DFT results

crystal & symmetry & method & volume per atom [Å^3/atom] \\
\hline
Ag3O2 & R-3m & PBEsol & 15.9 \\